Computed values

C14H4Se12 [P21] by LDA (remark: doubtful: it includes the strain energy of another functional's geometry) => heat of formation 0.68 eV atom⁻¹
Cd5Hg2S7 [R3m] by HSE06 => heat of formation -0.59 eV atom⁻¹
Pt$_{12}$CoNi$_2$ [I4/m] by PBEsol => heat of formation -0.03 eV atom⁻¹
Y4SiPTeSe [Imma], C2/m order with 50% unlike pairs by r²SCAN => heat of formation -1.68 eV atom⁻¹
NaCu$_2$AsSe$_4$ [P$\bar{4}$2m] by AM05 => heat of formation -0.14 eV atom⁻¹
Ca$_2$FeBiO$_6$ [C2/m] by LAK (remark: not the ground state; doubtful: it includes the strain energy of another functional's geometry) => heat of formation -2.15 eV atom⁻¹
Ru$_5$Pt$_2$Ni [R$\bar{3}$m] by SCAN+rVV10 (remark: doubtful: it includes the strain energy of another functional's geometry) => heat of formation 0.38 eV atom⁻¹
BaZrN$_2$ [R$\bar{3}$m] by WC (remark: doubtful: it includes the strain energy of another functional's geometry) => heat of formation -1.27 eV atom⁻¹
ZrMoSi [P$\bar{6}$2m] by LDA (remark: doubtful: it includes the strain energy of another functional's geometry) => heat of formation -0.66 eV atom⁻¹
Ti$_5$Ta [P$\bar{6}$2m] by HSE06 => heat of formation 0.06 eV atom⁻¹
V2PtAuNi8 [P-4m2] by rVV10 (remark: doubtful: it includes the strain energy of another functional's geometry) => heat of formation -0.09 eV atom⁻¹
TaIrGe [P$\bar{4}$3m] by vdW-DF-cx (remark: doubtful: it includes the strain energy of another functional's geometry) => heat of formation -0.24 eV atom⁻¹
CaTiGeO$_5$ [C2/c] by r²SCAN => heat of formation -2.90 eV atom⁻¹
Au$_2$In$_4$Bi [I4mm] by r²SCAN => heat of formation -0.03 eV atom⁻¹
CeNi [Pm$\bar{3}$m] by OFR2 => heat of formation -0.16 eV atom⁻¹ [experiment: CeNi (CrB type, Cmcm): formation enthalpy = -60.6 kJ/mol]
MgSnS$_3$ [R$\bar{3}$] by BEEF-vdW (remark: doubtful: it includes the strain energy of another functional's geometry) => heat of formation -0.81 eV atom⁻¹
SrSe2 [C2/c] by r²SCAN => heat of formation -1.55 eV atom⁻¹
V2CoGa [Immm] by vdW-DF2 => heat of formation -0.12 eV atom⁻¹
PbSe [Cmcm] by PET-OMAD-S (machine-learned potential) (remark: doubtful: it includes the strain energy of another functional's geometry) => heat of formation -0.49 eV atom⁻¹ [experiment: PbSe (Fm-3m): formation enthalpy = -102.9 kJ/mol (298 K)]
BaLuCuNiO$_5$ [P4mm] by PBEsol => heat of formation -2.04 eV atom⁻¹
CoPdSi$_2$ [P2$_1$] by r²SCAN => heat of formation -0.32 eV atom⁻¹
Ba$_2$Mg$_2$As$_2$O [I4/mmm] by MACE-MPA-0 (machine-learned potential) => heat of formation -1.42 eV atom⁻¹
Nb$_3$Mo$_{13}$ [Amm2] by MACE-MPA-0 (machine-learned potential) => heat of formation -0.06 eV atom⁻¹
Fe$_6$CdSi [R$\bar{3}$m] by PBEsol => heat of formation 0.02 eV atom⁻¹